PBE0-D3(BJ)//ωB97X-D3(BJ) run on gas-phase dissociative ionization e⁻ + SnCl2(py) → SnCl(py) + Cl⁺ + 2 e⁻, py: pyridine (remark: not checked against measurements) finished: thermochemical threshold at 0 K = 16.99 eV
CCSD(T)//ωB97X-D3(BJ) run on dissociative ionization of gaseous IrF2Cl2 into IrF2Cl + Cl⁺ + 2 e⁻ by electron impact (remark: not checked against measurements) finished: thermochemical threshold at 0 K = 15.36 eV
ωB97M-V//ωB97X-D3(BJ) run on the gas-phase dissociative ionization e⁻ + Zr(SiCl3)Cl3 → Zr(SiCl3)Cl2 + Cl⁺ + 2 e⁻ (remark: not checked against measurements) finished: thermochemical threshold at 0 K = 17.46 eV
ωB97M-V//ωB97X-D3(BJ) run on reaction C5F12(g) + e⁻ → CF3CF2CFCF2CF3⁺(g, rearranged) + F⁻(g) + e⁻, parent molecule: perfluoropentane (remark: not checked against measurements) finished: thermochemical threshold at 0 K = 10.75 eV
ωB97M-V//ωB97X-D3(BJ) run on the gas-phase dissociative electron attachment e⁻ + RuI2 → RuI⁻ + I (remark: not checked against measurements) finished: thermochemical threshold at 0 K = 1.01 eV
PBE0-D3(BJ)//ωB97X-D3(BJ) run on dissociative ionization of gaseous SbH2Br into SbH2 + Br⁺ + 2 e⁻ by electron impact (remark: not checked against measurements) finished: thermochemical threshold at 0 K = 14.47 eV
PBE0-D3(BJ)//ωB97X-D3(BJ) run on gas-phase dissociative ionization e⁻ + Ru(dmbd) → Ru⁺ + dmbd + 2 e⁻, dmbd: 2,3-dimethylbutadiene (remark: not checked against measurements; an atom's spin-orbit lowering may be too small) finished: thermochemical threshold at 0 K = 9.66 eV
r2SCAN-D4//ωB97X-D3(BJ) run on gas-phase electron-impact dissociative ionization e + ZnCl2(AsH3) → ZnCl(AsH3)⁺ + Cl + 2e (remark: not checked against measurements) finished: thermochemical threshold at 0 K = 10.84 eV
B2GP-PLYP-D3(BJ)//ωB97X-D3(BJ) run on gas-phase electron-impact dissociative ionization e + ZrI4 → ZrI3⁺ + I + 2e (remark: not checked against measurements; includes a large, rough spin-orbit shift) finished: thermochemical threshold at 0 K = 10.87 eV
ωB97M-V//ωB97X-D3(BJ) run on the gas-phase dissociative electron attachment e⁻ + Se(CF3)2 → Se(CF3)⁻ + CF3 (remark: not checked against measurements) finished: thermochemical threshold at 0 K = -0.19 eV
ωB97M-V//ωB97X-D3(BJ) run on the gas-phase dissociative electron attachment e⁻ + CoCl2(NH2) → CoCl2 + NH2⁻ (remark: not checked against measurements) finished: thermochemical threshold at 0 K = 0.57 eV
ωB97M-V//ωB97X-D3(BJ) run on gas-phase electron-impact dissociative ionization e + CHFI → CFI⁺ + H + 2e (remark: not checked against measurements) finished: thermochemical threshold at 0 K = 12.65 eV